DFT results

Task: estimate the r2SCAN ΔSCF on r2SCAN+rVV10 geometries result for a Cl atom (bonded to 3 Ta of the surface) of reacted MoO2Cl2 (split into ClMo (on Ta), 2 × O (on Ta) and Cl (on Ta)) on bare θ-TaN(0001), ending in Ta (coverage 1.12 per nm²) (remark: not checked against measurements; the surface is metastable, as it has a lower form; other products may be lower).
Answer: BE(Cl 2p3/2) + Φ(adsorbate-free surface) − BE(Cl 2p3/2, Cl bonded to Mo in MoO₂Cl₂ gas) -1.33 eV, Cl 2p3/2 BE shift, initial-state part (adsorbate-free surface WF added, reference: Cl bonded to Mo in gas-phase MoO₂Cl₂) 1.22 eV and Cl 2p3/2 BE shift due to final-state effects, referenced to Cl bound to Mo in MoO₂Cl₂ vapor (WF of the adsorbate-free surface added to the BE) -2.55 eV

Q: What does r2SCAN ΔSCF on r2SCAN+rVV10 geometries give for a Cl atom (bonded to C, and to Cu of the surface; one of 2 alike) of intact adsorbed CCl4 on bare Cu(111) (coverage 1.14 per nm²) (remark: not checked against measurements; at best metastable, as a reacted form is lower)?
A: The BE(Cl 2p3/2) + Φ(adsorbate-free surface) − BE(Cl 2p3/2, Cl bonded to C in CCl₄ gas) is -2.10 eV, the Cl 2p3/2 BE shift, initial-state part (adsorbate-free surface WF added, reference: Cl bonded to C in gas-phase CCl₄) is 1.14 eV and the Cl 2p3/2 BE shift due to final-state effects, referenced to Cl bound to C in CCl₄ vapor (WF of the adsorbate-free surface added to the BE) is -3.24 eV.

Task: estimate the r2SCAN ΔSCF on r2SCAN+rVV10 geometries result for a Cl atom (bonded to 3 Ta of the surface) of the adsorbed product of the step BCl3 → BCl2* + Cl* on clean Ta(110) surface (surface coverage 0.81 nm⁻²) (remark: not checked against measurements; the product may have lower forms).
Answer: BE(Cl 2p3/2) + Φ(adsorbate-free surface) − BE(Cl 2p3/2, Cl bonded to B in BCl₃ gas) -2.28 eV, Cl 2p3/2 BE shift, initial-state part (adsorbate-free surface WF added, reference: Cl bonded to B in gas-phase BCl₃) 1.07 eV and Cl 2p3/2 BE shift due to final-state effects, referenced to Cl bound to B in BCl₃ vapor (WF of the adsorbate-free surface added to the BE) -3.35 eV

Q: What does PBEsol ΔSCF on r2SCAN+rVV10 geometries give for a Cl atom (bonded to Hf) of intact adsorbed HfCl4 on hydroxylated wurtzite ZnO(0001) (5.6 bridging OH/nm²) (surface coverage 0.92 nm⁻²) (remark: not checked against measurements; the slab has an unscreened polarization field; a bond of the surface opens)?
A: The Cl 2p3/2 binding energy shift relative to Cl bonded to Hf in gas-phase HfCl₄ is -3.58 eV.

Task: estimate the PBEsol ΔSCF on r2SCAN+rVV10 geometries result for a Cl atom (no bond to the surface; accepting 3 H bonds from O) of reacted ZrCl4 (split into Cl3Zr (on O) and Cl (with no bond to the surface)) on silicon (111) surface with one OH bonded to every outermost atom (surface coverage 0.87 nm⁻²) (remark: not checked against measurements; an idealized termination; other products may be lower).
Answer: Cl 2p3/2 binding energy shift relative to Cl bonded to Zr in gas-phase ZrCl₄ -3.84 eV

Q: What does PBEsol ΔSCF on r2SCAN+rVV10 geometries give for a Cl atom (in Cl3Si; bonded to Si) of reacted SiCl4 (split into Cl3Si (on Hf and O) and Cl (with no bond to the surface)) on hydroxylated monoclinic HfO2(-111), with 2.3 terminal OH, 2.3 bridging OH and 2.3 H2O per nm² (coverage 0.76 per nm²) (remark: not checked against measurements; other products may be lower)?
A: The Cl 2p3/2 binding energy shift relative to Cl bonded to Si in gas-phase SiCl₄ is -3.51 eV.

Task: estimate the r2SCAN ΔSCF on r2SCAN+rVV10 geometries result for a Cl atom (bonded to Si) of intact adsorbed SiH3Cl on bare TiN(100) (coverage 0.86 per nm²) (remark: not checked against measurements; at best metastable, as a reacted form is lower; the hole is probably overscreened in this small cell; a charge-transfer final state, so the main line may lie higher).
Answer: BE(Cl 2p3/2) + Φ(adsorbate-free surface) − BE(Cl 2p3/2, Cl bonded to Si in SiH₃Cl gas) -4.23 eV and Cl 2p3/2 BE shift due to final-state effects, referenced to Cl bound to Si in SiH₃Cl vapor (WF of the adsorbate-free surface added to the BE) -2.08 eV

Q: What does PBEsol ΔSCF on r2SCAN+rVV10 geometries give for a Cl atom (bonded to As of the surface) of reacted ClF3 (split into Cl (on As), F (on As) and 2 × F (on Ga)) on pristine GaAs(110) (surface coverage 0.74 nm⁻²) (remark: not checked against measurements; other products may be lower)?
A: The shift in Cl 2p3/2 core ionisation energy relative to chlorine attached to 3 F in ClF₃ gas is -9.00 eV.

Q: What does PBEsol ΔSCF on r2SCAN+rVV10 geometries give for a Cl atom (bonded to Ge of the surface) of reacted SiH3Cl (split into SiH3 (on Ge) and Cl (on Ge)) on pristine p(2×2)-reconstructed Ge(100) with buckled dimers (surface coverage 0.78 nm⁻²) (remark: not checked against measurements; other products may be lower)?
A: The Cl 2p3/2 binding energy shift relative to Cl bonded to Si in gas-phase SiH₃Cl is -3.20 eV.

Q: What does r2SCAN ΔSCF on r2SCAN+rVV10 geometries give for a Cl atom (in Cl4Si2; bonded to Si; one of 4 alike) of the adsorbed product of the step N-Si(SiCl3)Cl2* + H → N-Si(SiCl3)Cl* + HCl (earlier: Si2Cl6 binds at N-H and loses Cl as HCl; SiCl3 = trichlorosilyl) on Si₃N₄(0001) (β phase, NH₂: 6.0 nm⁻², NH: 6.0 nm⁻²) (surface coverage 0.67 nm⁻²) (remark: not checked against measurements; the product may have lower forms)?
A: The Cl 2p3/2 binding energy shift relative to Cl bonded to Si in gas-phase Si₂Cl₆ is -1.93 eV, the Cl 2p3/2 CLS in the initial-state approximation, relative to Cl bonded to Si in isolated Si₂Cl₆ molecules is -1.07 eV and the screening contribution to the Cl 2p3/2 binding energy shift with respect to Cl bound to Si in gaseous Si₂Cl₆ is -0.86 eV.

Q: What does PBEsol ΔSCF on r2SCAN+rVV10 geometries give for a Cl atom (in Cl3Nb; bonded to Nb, and to Si of the surface; one of 2 alike) of reacted NbCl5 (split into Cl3Nb (on Co and Si) and 2 × Cl (on Si)) on bare CoSi2(111), ending in a Si-Co-Si trilayer (coverage 0.91 per nm²) (remark: not checked against measurements; other products may be lower)?
A: The ΔEB(Cl 2p3/2) + Φ(adsorbate-free surface), relative to the average over 5 Cl bonded to Nb in gaseous NbCl₅ is -2.07 eV.

Q: What does HSE06 ΔSCF on r2SCAN+rVV10 geometries give for a Cl atom (in Cl4Ta; bonded to Ta; one of 4 alike) of the adsorbed product of the step O-H* + TaCl5 → O-TaCl4* + HCl on hydroxylated hexagonal La2O3(0001), with 10.0 OH per nm² (coverage 0.83 per nm²) (remark: not checked against measurements; one of several forms of this termination; the surface is metastable, as it has a lower form; the product may have lower forms; a little less sure, as it converged slowly)?
A: The Cl 2p3/2 core-level shift vs. the mean of the 5 Cl atoms bonded to Ta in gas-phase TaCl₅ is -2.23 eV.

Task: estimate the PBEsol ΔSCF on r2SCAN+rVV10 geometries result for a Cl atom (in Cl4Ta; bonded to Ta, and to Ru of the surface; one of 3 alike) of the adsorbed product of the step TaCl5 → TaCl4* + Cl* on clean Ru(0001) surface (surface coverage 0.99 nm⁻²) (remark: not checked against measurements; the product may have lower forms).
Answer: ΔEB(Cl 2p3/2) + Φ(adsorbate-free surface), relative to the average over 5 Cl bonded to Ta in gaseous TaCl₅ -1.91 eV

Task: estimate the r2SCAN ΔSCF on r2SCAN+rVV10 geometries result for a Cl atom (in Cl3Zr; bonded to Zr; one of 2 alike) of reacted ZrCl4 (split into Cl3Zr (on Al and O) and Cl (on Al)) on bare amorphous Al2O3 (coverage 0.90 per nm²) (remark: not checked against measurements; one small patch, and a learned potential made the glass; other products may be lower).
Answer: Cl 2p3/2 binding energy shift relative to Cl bonded to Zr in gas-phase ZrCl₄ -1.08 eV, Cl 2p3/2 CLS in the initial-state approximation, relative to Cl bonded to Zr in isolated ZrCl₄ molecules -0.24 eV and screening contribution to the Cl 2p3/2 binding energy shift with respect to Cl bound to Zr in gaseous ZrCl₄ -0.84 eV

Q: What does r2SCAN ΔSCF on r2SCAN+rVV10 geometries give for a Cl atom (bonded to Nb; Cl-Nb 2.26 Å) of intact adsorbed NbCl5 on α-cristobalite SiO₂(101) with 4.9 Q³ silanols/nm² (surface coverage 0.61 nm⁻²) (remark: not checked against measurements)?
A: The Cl 2p3/2 core-level shift vs. the mean of the 5 Cl atoms bonded to Nb in gas-phase NbCl₅ is -0.54 eV, the initial-state contribution to the Cl 2p3/2 XPS shift relative to Cl bonded to Nb in the isolated NbCl₅ molecule, averaged over 5 such atoms is 0.14 eV and the ΔBE_final(Cl 2p3/2) vs. Cl bonded to Nb in gas-phase NbCl₅, averaged over 5 atoms of this kind is -0.68 eV.

Q: What does PBEsol ΔSCF on r2SCAN+rVV10 geometries give for a Cl atom (in Cl3MoO; bonded to Mo) of the adsorbed product of the step MoOCl4 → MoOCl3* + Cl* on bare Pt(111) (coverage 0.94 per nm²) (remark: not checked against measurements; the program warned about the relaxation's electronic state; the product may have lower forms; a charge-transfer final state, so the main line may lie higher)?
A: The BE(Cl 2p3/2) + Φ(adsorbate-free surface) − BE(Cl 2p3/2, Cl bonded to Mo in MoOCl₄ gas) is -2.25 eV.